Simulation summary

| formula | symmetry | system | theory | electronic density of states near the Fermi level (within about 0.2 eV) [states/eV per atom] |
|---|---|---|---|---|
| YAu$_{2}$In | - | (110) slab, thickness ≈ 7 Å, Ag substituted for the outermost Au | HSE06 | 0.526 |
| Hf$_{2}$CoSi$_{2}$ | C2/m, no. 12 | (010) face, film 5.8 angstroms in thickness | PBEsol | 1.008 |